Computed values

Task: estimate the B3LYP result for EuCdGeSe$_{4}$ (Ama2, no. 40).
Answer: spin moment of Eu 6.94 μB

Task: estimate the revPBE+D3 result for EuCd2P2 (P-3m1).
Answer: spin moment of Eu 6.74 μB

Q: What does r2SCAN with its own U and V give for EuBiW$_{2}$O$_{9}$ (Pnma, no. 62) (r2SCAN-optimized structure)?
A: The spin moment of Eu is 5.93 μB.

Task: estimate the HSE06+D3 result for EuIn2As2 (P63/mmc).
Answer: spin moment of Eu 6.91 μB

Task: estimate the rVV10 result for K2EuGeSe5 (P21/c).
Answer: spin moment of Eu 6.70 μB

Q: What does r2SCAN give for EuIrGe3 (I4mm)?
A: The spin moment of Eu is 6.74 μB.

Task: estimate the r2SCAN result for zircon-type EuVO$_{4}$.
Answer: spin moment of Eu 5.81 μB

Task: estimate the B3LYP result for EuSe$_{2}$ (I4/mcm, no. 140).
Answer: spin moment of Eu 6.93 μB

Measurements on Eu (bcc, Im-3m) find an ordered moment of 5.9 μB (for Eu, neutron diffraction).
Task: estimate the HSEsol result for Eu (Im-3m).
Answer: spin moment of Eu 7.25 μB

Q: What does r2SCAN give for EuMg2Sb2 (P-3m1)?
A: The spin moment of Eu is 6.88 μB.

Task: estimate the PBEsol result for orthorhombic EuF$_{3}$.
Answer: spin moment of Eu 5.92 μB

Q: What does BLYP give for EuAuSb (P63/mmc)?
A: The spin moment of Eu is 6.90 μB.

Q: What does HSEsol give for KEuGeS$_{4}$ (P2$_{1}$, no. 4)?
A: The spin moment of Eu is 6.13 μB.

Task: estimate the r2SCAN+D3 result for KEuPSe4 (P21/m).
Answer: spin moment of Eu 6.84 μB

When EuO (Fm-3m) is measured, the ordered moment is 6.9 μB (rock salt, for Eu).
Q: What does revPBE give for EuO (Fm-3m)?
A: The spin moment of Eu is 6.62 μB.

Q: What does vdW-DF3-opt2 give for EuCdGeS$_{4}$ (Ama2, no. 40)?
A: The spin moment of Eu is 6.73 μB.